Task: estimate the DFT (r2SCAN) result for a Ga atom (bonded to 4 O; 3.22 Å from the defect) at interstitial H (charge +1; as a hydroxyl; nearest metals In at 2.6 Å, In at 2.8 Å, In at 2.9 Å, In at 3.0 Å and Ga at 3.1 Å) in amorphous In-Ga-Zn oxide (In:Ga:Zn = 2:2:1) (remark: not checked against measurements; a learned potential made the glass; without the cell's charged background, about 0.2 eV higher per unit of positive charge; with the core hole its sign may differ).
Answer: initial-state gallium 1s core-electron binding energy minus its mean value in the film without defects 0.01 eV and initial-state ΔBE(Ga 1s) vs. the same atom without the defect 0.16 eV

Task: estimate the RPBE//rev-vdW-DF2 result for the loss of one N atom from adsorbed N$_2$O to the Ni(111) surface, leaving NO* and N* (remark: the reactant is unbound in this method, so this means little).
Answer: activation energy from the adsorbed reactant 0.28 eV

Q: What does ωB97X-D3(BJ) give for gaseous HfCl2(OMe) (name: dichloro(methoxo)hafnium)?
A: The vibrational zero-point energy is 1.189 eV, the smallest harmonic wavenumber is 8 cm^-1 and the highest harmonic vibrational frequency is 3133 cm^-1.

Task: estimate the rev-vdW-DF2//r²SCAN+rVV10 result for the reaction Hf(OiPr)4 → Hf(OiPr)3* + OiPr* (with further changes of bonds; Hf(OiPr)4 = tetraisopropoxohafnium) on Cu$_2$O(100) with 5.6 bridging OH/nm² (model of native copper oxide) (lateral cell area: 1.43 nm²) (remark: not checked against measurements; other bonds change too).
Answer: reaction energy from the separated reactants to the adsorbed products, with the surface annealed -1.26 eV

Q: What does r²SCAN + harmonic transition-state theory give for N$_{\mathrm{i}}$ diffusion in TiSi$_2$ [Fddd] (slowest diffusion axis, ∥ [001], shortest cell edge a, longest c) (remark: not checked against measurements)?
A: The common logarithm of the diffusion constant in m² s⁻¹ at 100 °C is -20.2, the common logarithm of the diffusion constant in m² s⁻¹ at 400 °C is -14.2, the common logarithm of the diffusion constant in m² s⁻¹ at 800 °C is -11.3, the Arrhenius activation energy E$_a$ of diffusion at 400 °C is 1.01 eV and the log10 of the diffusion pre-exponential factor D$_0$ (m²/s) at 400 °C is -6.6.

Task: estimate the transition-state theory on r²SCAN-D4//PBE0-D3(BJ) result for the gas-phase reaction Ge(OMe)4 + H2S → Ge(OMe)3(SH) + MeOH (remark: not checked against measurements; the barrier from the reactants' complex may be much higher).
Answer: log10(k′/s⁻¹), with k′ the pseudo-first-order rate constant at 100 Pa co-reactant and 200 °C -3.8, log10(k′/s⁻¹), with k′ the pseudo-first-order rate constant at 100 Pa co-reactant and 300 °C -2.7 and log10(k′/s⁻¹), with k′ the pseudo-first-order rate constant at 100 Pa co-reactant and 400 °C -1.9

Task: estimate the r²SCAN with HSE06 band edges result for a boron substitutional on nitrogen in sinoite (Si$_2$ON$_2$) (under the most favourable growth conditions for the dopant, Δμ_B = -0.45 eV and Δμ_N = -2.3 eV relative to the elemental phases) (remark: an unsure finite-size correction; not checked against measurements).
Answer: defect formation energy at the valence band maximum (q = +4) 1.55 eV and defect formation energy at the valence band maximum (q = +3) 1.84 eV

Task: estimate the PBE0-D3(BJ)//ωB97X-D3(BJ) result for gaseous VCl4 (name: vanadium tetrachloride) (remark: not checked against measurements).
Answer: IP_vert 9.44 eV, adiabatic ionisation potential (AIP) 9.27 eV, EA_vert 3.50 eV, adiabatic electron affinity (AEA) 3.98 eV and vertical electron detachment energy of the anion 4.39 eV

Task: estimate the RPBE result for Cu grain-boundary diffusion in fcc Au along the Σ5 (310)[001] symmetric tilt boundary (remark: the same calculation in r2SCAN missed its lab check).
Answer: energy of Cu in the substitutional position above its ground-state configuration there 0.00 eV, excess energy of the Cu_Au–V_Au defect complex over the most favorable Cu state there 0.30 eV and interstitial or interstitialcy Cu defect energy, with the most stable Cu state there as zero 0.32 eV

Task: estimate the PBEsol (partly with r²SCAN force constants) + T-matrix and Boltzmann transport result for an oxygen interstitial in zinc-blende GaP (neutral point defects, number density 1·10²⁰ cm⁻³) (remark: the same calculation in r2SCAN missed its lab check; rough, as an atom is too loosely held to be harmonic).
Answer: lattice thermal conductivity at 300 K with defect scattering from force-constant changes only (defect mass neglected) 50.7 W/m-K

Q: What does binary-encounter-Bethe (BEB) theory on Hartree-Fock orbitals with an ωB97M-V threshold give for gaseous GeCl3(OSiMe3) (name: trichloro(trimethylsiloxy)germane) (remark: not checked against measurements)?
A: The peak electron-impact TICS is 24.0 Å² and the peak position of the electron-impact ionization cross section is 74 eV.

Q: What does rev-vdW-DF2 give for SiF$_3$CH$_3$* → CH$_3$* + SiF$_3$* on Ir(111) (remark: not checked against measurements)?
A: The ΔE of reaction with adsorbates at infinite separation is -0.74 eV.

Task: estimate the HISS result for a missing carbon atom paired with a missing silicon atom in 4H-SiC (C k site and Si k site, total magnetization 1 μB at defect charge -1 and 0 μB at -2, relaxed to a metastable local minimum at charge -2) (remark: such barriers missed their lab check, and real ones can be far lower).
Answer: classical barrier to electron trapping by the defect in charge state -1, from configuration-coordinate curves 0.15 eV and Marcus barrier for electron capture in charge state -1 0.15 eV

Q: What does transition-state theory on HSE06-D3(BJ)//r²SCAN+rVV10 give for tetrakis(dimethylamido)hafnium adsorbed on a full inhibitor layer of butanethiol (bound by BuSH + OH* → C4H9S* + H2O; 3.3 per nm²) on amorphous HfO$_2$ with 6.7 OH per 100 Å² of surface (lateral cell area: 1.19 nm²) (remark: not checked against measurements; one patch of a glass that a learned potential made; with estimated vibrations)?
A: The molecular desorption activation energy from the local Arrhenius slope at 250 °C is 0.78 eV, the log10 of the molecular desorption rate constant in s⁻¹ at 150 °C is 9.8, the log10 of the molecular desorption rate constant in s⁻¹ at 250 °C is 11.6 and the log10 of the molecular desorption rate constant in s⁻¹ at 350 °C is 12.8.

Q: What does r²SCAN + Boltzmann transport with a constant relaxation time give for HfCuSi [Pnma] (r²SCAN meta-GGA geometry, axes labelled c, a, b from longest to shortest) (remark: this method missed its lab check on Hall coefficients for a constant mean free path)?
A: The ordinary Hall coefficient for B ∥ a and ω$_{cτ}$ ≪ 1 at 295 K (R$_H$ < 0 for electrons) is 3.49 ×10⁻¹⁰ m³/C, the ordinary low-field Hall coefficient R$_H$ for B ∥ b at 295 K (negative for electrons) is 3.66 ×10⁻¹⁰ m³/C, the low-field ordinary R$_H$ (295 K, H ∥ c) is 2.72 ×10⁻¹⁰ m³/C and the directional mean of the ordinary Hall coefficient for ω$_{cτ}$ ≪ 1 at 295 K (R$_H$ < 0 for electrons) is 3.29 ×10⁻¹⁰ m³/C.

Task: estimate the B2GP-PLYP-D3(BJ)//ωB97X-D3(BJ) result for the gas-phase dissociation ZrCp(NMe2)2 → ZrCp(NMe2) + NMe2 (remark: not checked against measurements).
Answer: bond cleavage energy at 0 K 3.94 eV

Q: What does LAK on r²SCAN geometries give for an O atom (bonded to 1 In and 2 Ga; 3.79 Å from the defect) at interstitial H (charge -1; as H on metal; nearest metals Zn at 1.7 Å, Zn at 1.7 Å, In at 2.7 Å, In at 3.2 Å and Zn at 3.4 Å) in amorphous In-Ga-Zn-O (In:Ga:Zn = 2:1:2) (remark: such values missed their lab check; a learned potential made the glass; usually not the lowest form at this charge)?
A: The C_Q(¹⁷O) is 4.81 MHz.

Q: What does hybrid DFT (HSE06) give for O-deficient, Ca-doped monoclinic Hf$_{0.5}$Zr$_{0.5}$O$_2$ (P21/c), 9.38% of cation sites holding Ca and 4.69% of O sites empty for charge neutrality (zero external stress, random alloy modelled by one Zr$_{15}$Hf$_{14}$Ca$_3$O$_{61}$ SQS) (remark: not checked against measurements)?
A: The shortest axis of the pseudocubic unit cell is 5.174 Å, the intermediate pseudo-cubic cell parameter is 5.184 Å and the longest pseudocubic lattice constant is 5.325 Å.

Task: estimate the r²SCAN-D4//ωB97X-D3(BJ) result for the gas-phase oxygen transfer CuCl + N2O → CuOCl + N2 (remark: the same calculation in ωB97M-V missed its lab check on activation energies).
Answer: TS enthalpy at 298 K vs. separated reactants (triplet path, step 1 of 2) 102.8 kJ/mol

Task: estimate the r²SCAN with semicore states result for an O atom (bonded to 1 In, 1 Ga and 2 Zn at 1.80 to 2.30 Å) in amorphous InGaZnO4 of low density (5.24 g/cm³) (defect-free, quenched sample 6) (remark: such values missed their lab check; a learned potential made the glass).
Answer: C_Q(¹⁷O) 3.67 MHz

Task: estimate the r²SCAN+rVV10 result for tetragonal Hf$_{0.5}$Zr$_{0.5}$O$_2$ in P42/nmc with Al at 6.25% and Gd at 6.25% of the cation sites and O vacancies at 3.12% of the O sites for charge neutrality (zero external stress, random alloy modelled by one Hf$_{14}$Zr$_{14}$Al$_2$Gd$_2$O$_{62}$ SQS) (remark: the tetragonal cell is distorted, and is tetragonal only on average).
Answer: crystal density 7.961 g/cm³ and effective frequency of the polar lattice vibrations 270 cm^-1

Q: What does optB88-vdW//r²SCAN+rVV10 give for the reaction [C5H7O2]* + Ru(PhEt)(Et-chd) → [C5H7O2]Ru(PhEt)* + Et-chd (Ru(PhEt)(Et-chd) = (1-ethyl-1,4-cyclohexadiene)(ethylbenzene)ruthenium) at a full inhibitor layer of acetylacetone (enol) (bound by Hacac → C5H7O2* + ½ H2; 3.4 per nm²), less one molecule per cell, on clean (100) surface of TiN (lateral cell area: 1.78 nm²) (remark: not checked against measurements; a higher saddle may lie on the way; from a constrained structure, not a true saddle)?
A: The E$_{TS}$ relative to the separated reactants is 1.35 eV.

Task: estimate the r²SCAN + a Boltzmann size-effect model result for D022 Al$_3$V (J ⟂ [100] within the (001) surface plane, single crystal, diffuse surfaces with p = 0, Strukturbericht D0_22) (remark: not checked against measurements; its bulk resistivity comes from a calculation that missed its lab check).
Answer: line resistivity at 295 K (5 nm CD, aspect ratio 1) 293 uOhm cm, line resistivity at 295 K (10 nm CD, aspect ratio 1) 173 uOhm cm and line resistivity at 295 K (20 nm CD, aspect ratio 1) 110 uOhm cm

Task: estimate the PBE0-D3(BJ)/SMD//B3LYP-D4 result for the breaking of the Ge-O bond in a cluster model of GeO$_2$, GeCl$_3$-OGeH$_3$, on reaction with HF in the aqueous phase (3 added explicit waters, c(etchant) = 1 mol/L, along the associative path) (remark: this method missed its lab check; the change with temperature is unreliable).
Answer: log10 of the per-bond transition state theory rate in s⁻¹ at 80 °C in 1 M etchant 4.2

Task: estimate the transition-state theory on optB88-vdW//r²SCAN+rVV10 (no better than guessing on published processes) result for the initial uptake of tricarbonyl(cycloheptatriene)molybdenum after the inhibitor butylphosphonic acid (100 Pa; a layer with a one-molecule gap in each cell wherever it stays) on bare TiN(100) versus amorphous SiO2 with 4.1 OH per nm² (precursor at 10 Pa) (remark: r2SCAN+rVV10 missed its lab check on sticking probabilities; first steps on ideal surfaces, not a film's selectivity; one patch of a glass that a learned potential made; the slab has a lower form; this approach missed its lab check on selectivity; uptake on SiO2 may be too high; uptake on TiN(100) is rough).
Answer: base-10 logarithm of the TiN(100)-to-SiO$_2$ uptake rate ratio at 150 °C -31.2, base-10 logarithm of the TiN(100)-to-SiO$_2$ uptake rate ratio at 250 °C -25.7 and base-10 logarithm of the TiN(100)-to-SiO$_2$ uptake rate ratio at 350 °C -22.0

Q: What does HSE06-D3(BJ)//r²SCAN+rVV10 give for the reaction N-H* + HfCl4 → N-HfCl3* + HCl on β-Si$_3$N$_4$(0001) (surface groups per nm²: 6.0 Si-H, 6.0 NH) (lateral cell area: 1.50 nm²) (remark: r2SCAN+rVV10 missed its lab check on barriers; a lower path may exist)?
A: The transition-state energy relative to the adsorbed state is 2.12 eV and the E$_{TS}$ relative to the separated reactants is 1.23 eV.

Q: What does RPBE//rev-vdW-DF2 give for the step Si$_2$H$_6$* + F* → SiH$_3$SiH$_2$* + HF* on NbSi$_2$(10$\bar{1}$2) with Si termination (remark: not checked against measurements)?
A: The ΔE of reaction with adsorbates at infinite separation is 0.42 eV.

Task: estimate the RPBE result for Sc-site P at the commensurate Al$_3$Sc(111)/TiN(111) heterointerface, Ti-terminated on the TiN side (1 solute per 0.87 nm², 1:4 surface unit cell match, twist angle 0°, TiN strain -3.4% and -3.4%) (remark: the same calculation in r2SCAN missed its lab check; an idealized interface, with no sites tried inside the TiN; the conductor would break within itself first).
Answer: Rice-Wang change in work of separation per solute atom, solute on the Al$_3$Sc fracture surface (negative if embrittling) 0.88 eV

Task: estimate the scalar-relativistic r²SCAN result for a two-atom system of uncharged P and Sb in free space (lowest electronic state found, interaction energy divided by the bare nuclear Coulomb repulsion) (remark: not checked against measurements).
Answer: screening function Φ(R = 2.2 Å) -0.000696

Q: What does ωB97M-V//ωB97X-D3(BJ) give for the gas-phase dissociative electron attachment e⁻ + Ni(CO)3(CNMe) → Ni(CO)2(CNMe)⁻ + CO (CNMe: methyl isocyanide) (remark: not checked against measurements)?
A: The thermochemical threshold at 0 K is 0.55 eV.

Task: estimate the hybrid DFT (HSE06) result for a copper substitutional on germanium in rutile GeO$_2$ [P4$_2$/mnm] (charge -1, spin 1, about D2h symmetry, nucleus: Cu with 6 O at 1.94 to 1.96 Å, part of the defect and with the most spin) (remark: transition-metal guests' couplings missed their lab check; much of the isotropic part may be the PAW potential's error; the orbital term is left out, and may be large).
Answer: A$_{iso}$(⁶³Cu) -274 MHz

Q: What does ωB97M-V/C-PCM//B3LYP-D4 give for the breaking of the Ge-O bond in a cluster model of GeO$_2$, Ge(OGeH$_3$)(OH)$_2$-OGeH$_3$, on reaction with HF in the aqueous phase (3 added explicit waters, c(etchant) = 1 mol/L, along the associative path) (remark: this method missed its lab check; the change with temperature is unreliable)?
A: The log10 of the per-bond transition state theory rate in s⁻¹ at 80 °C in 1 M etchant is 4.3.